Calculated properties

Within DD-PBE0 on HSE06 geometries, the Mn-B pair (Mn_Ga–B_Ga) in wurtzite GaN (charge +2, spin 1, about Cs symmetry, nucleus: Mn with 4 N at 1.69 to 1.85 Å, part of the defect and with the most spin) (remark: transition-metal guests' couplings missed their lab check; the orbital term is left out, and may be large) is found to have a ⁵⁵Mn isotropic hyperfine coupling constant of -81.0 MHz and an A_aniso(⁵⁵Mn) (A∥ = A_iso + 2A_aniso) of -30.1 MHz.

A Mn-for-Si substitution (Mn_Si) in 3C-SiC (F-43m) (3C polytype, charge 0, spin 3/2, about Cs symmetry, nucleus: Mn with 4 C at 1.97 to 1.99 Å, part of the defect and with the most spin) was studied in HSE06 (remark: transition-metal guests' couplings missed their lab check; the orbital term is left out, and may be large), where its ⁵⁵Mn isotropic hyperfine coupling constant equals -68.5 MHz and its A_aniso(⁵⁵Mn) (A∥ = A_iso + 2A_aniso) equals 28.2 MHz.

Mn on Ti's site in anatase TiO2 (I41/amd) (charge -1, spin 2, about D2d symmetry, nucleus: Mn with 6 O at 1.90 to 2.02 Å, part of the defect and with the most spin) was studied in PBEsol on HSE06 geometries (remark: transition-metal guests' couplings missed their lab check; the orbital term is left out, and may be large), where its ⁵⁵Mn isotropic hyperfine coupling constant equals -127 MHz and its A_aniso(⁵⁵Mn) (A∥ = A_iso + 2A_aniso) equals -27.5 MHz.

Within DD-PBE0 on HSE06 geometries, Mn on Al's site in wurtzite AlN (P63mc) (charge +2, spin 1, about C3v symmetry, nucleus: Mn with 4 N at 1.80 to 1.81 Å, part of the defect and with the most spin) (remark: transition-metal guests' couplings missed their lab check; the orbital term is left out, and may be large) is found to have a ⁵⁵Mn isotropic hyperfine coupling constant of -76.1 MHz and an A_aniso(⁵⁵Mn) (A∥ = A_iso + 2A_aniso) of 9.39 MHz.